rev-vdW-DF2 predicts that an ordered monolayer of the amine C8H19N (R-NH2 → RNH2*, R = octyl) on clean rutile GeO2 (110) surface (grafting density 2.8 molecules/nm², 1 per simulation cell) (remark: this kind of calculation missed its lab check; sensitive to the slab's thickness; such changes were mostly too negative) has a change in work function on coating (the step in the vacuum level, with no band bending) of -2.78 eV.
BEEF-vdW on rev-vdW-DF2 geometries gives an ordered monolayer of the alcohol C18H38O (R-OH → RO* + ½ H2, R = octadecyl) on bare (100)-oriented TiN surface (grafting density 3.2 molecules/nm², 2 per simulation cell) (remark: this kind of calculation missed its lab check; such changes were mostly too negative) a change in work function on coating of 0.31 eV.
rev-vdW-DF2 predicts that an ordered monolayer of the carboxylic acid C3H6O2 (R-COOH → RCOO* + ½ H2, R = ethyl) on pristine (111) facet of Ni (grafting density 4.81 molecules/nm², 1 per simulation cell) (remark: this kind of calculation missed its lab check; such changes were mostly too negative) has a change in work function on coating of -1.54 eV.
r2SCAN+rVV10 on rev-vdW-DF2 geometries predicts that an ordered monolayer of the carboxylic acid C13H23F3O2 (R-COOH → RCOO* + ½ H2, R = 12,12,12-trifluorododecyl) on pristine (111) facet of Rh (grafting density 4.02 molecules/nm², 1 per simulation cell) (remark: this kind of calculation missed its lab check; such changes were mostly too negative) has a change in work function on coating of -0.15 eV.